First-principles data

Crystal; Symmetry; Method; Remark; Result
Cs2TaOBrF4; I4mm; WC; -; elastic constant C44 -4.86 GPa
ZnVNb6; I4/mmm, No. 139; PET-OMat-S (machine-learned potential); -; "elastic constant C44 8.44 GPa; ν (Hill average) 0.448; longitudinal wave velocity of the polycrystalline aggregate 4.700 km/s; vt (polycrystal) 1.442 km/s; Debye temperature derived from elastic moduli 188.9 K"
KNaAl2Si2; P4mm; SevenNet-0 (machine-learned potential); -; "elastic constant C44 12.53 GPa; ν (Hill average) 0.253; longitudinal wave velocity of the polycrystalline aggregate 4.446 km/s; vt (polycrystal) 2.558 km/s; Debye temperature derived from elastic moduli 293.1 K"
SnCd4S5; I4/mmm, No. 139; PET-MAD-S 1.6 (machine-learned potential); -; "elastic constant C44 29.96 GPa; ν (Hill average) 0.301; longitudinal wave velocity of the polycrystalline aggregate 4.441 km/s; vt (polycrystal) 2.370 km/s; Debye temperature derived from elastic moduli 286.0 K"
BeNaAs; P-6m2, No. 187; PET-MAD-S 1.6 (machine-learned potential); -; "elastic constant C44 13.90 GPa; ν (Hill average) 0.203"
In2Mg2S3Te2; P-3m1, No. 164; MACE-MPA-0+D3(BJ) (machine-learned potential); -; "elastic constant C44 10.82 GPa; ν (Hill average) 0.294"
BaLiCu2; R3m; SevenNet-l3i5 (machine-learned potential); -; "elastic constant C44 8.27 GPa; ν (Hill average) 0.301; longitudinal wave velocity of the polycrystalline aggregate 3.193 km/s; vt (polycrystal) 1.704 km/s; Debye temperature derived from elastic moduli 197.6 K"
Al3NP2; P63mc, No. 186; PET-MAD-S 1.6 (machine-learned potential); -; "elastic constant C44 51.65 GPa; ν (Hill average) 0.264; empirically predicted hardness HV 8.274 GPa; longitudinal wave velocity of the polycrystalline aggregate 8.156 km/s; vt (polycrystal) 4.617 km/s; Debye temperature derived from elastic moduli 595.8 K"
Ti3SeO5; P31m, No. 157; SevenNet-0+D3(BJ) (machine-learned potential); doubtful: the cell is unstable against strain in DFT; "elastic constant C44 1.20 GPa; ν (Hill average) 0.285"
ZrIr2Ga; I4/mmm; MACE-MPA-0 (machine-learned potential); -; "elastic constant C44 79.85 GPa; ν (Hill average) 0.346; longitudinal wave velocity of the polycrystalline aggregate 4.771 km/s; vt (polycrystal) 2.317 km/s; Debye temperature derived from elastic moduli 307.4 K"
GaRh4Mg2Si; P4/mmm, No. 123; MACE-MPA-0 (machine-learned potential); -; "elastic constant C44 80.62 GPa; ν (Hill average) 0.297; longitudinal wave velocity of the polycrystalline aggregate 5.759 km/s; vt (polycrystal) 3.093 km/s; Debye temperature derived from elastic moduli 426.9 K"
Nb2TiCN2; I4/mmm, No. 139; PET-MAD-S 1.6 (machine-learned potential); -; "elastic constant C44 100.1 GPa; ν (Hill average) 0.279; longitudinal wave velocity of the polycrystalline aggregate 7.633 km/s; vt (polycrystal) 4.227 km/s; Debye temperature derived from elastic moduli 636.6 K"
Hf3Rh; Fm-3m; DFT-PBEsol; -; "elastic constant C44 55.48 GPa; direction-averaged Drude plasma frequency 5.631 eV; direction-averaged ρλ 7.056 10⁻¹⁶ Ω m²; ν (Hill average) 0.366; longitudinal wave velocity of the polycrystalline aggregate 3.728 km/s; vt (polycrystal) 1.715 km/s"
TaCaGe; P4/nmm, No. 129; PET-OMAD-S (machine-learned potential); -; "elastic constant C44 41.65 GPa; ν (Hill average) 0.276"
ordered MgSe0.4Te0.6; R3m, No. 160; MACE-MPA-0+D3(BJ) (machine-learned potential); -; "elastic constant C44 11.36 GPa; ν (Hill average) 0.368; longitudinal wave velocity of the polycrystalline aggregate 4.276 km/s; vt (polycrystal) 1.956 km/s; Debye temperature derived from elastic moduli 211.0 K"
ZrAl2PbO6; P-3m1, No. 164; MACE-MPA-0 (machine-learned potential); -; "elastic constant C44 84.87 GPa; ν (Hill average) 0.336; longitudinal wave velocity of the polycrystalline aggregate 5.808 km/s; vt (polycrystal) 2.889 km/s; Debye temperature derived from elastic moduli 416.2 K"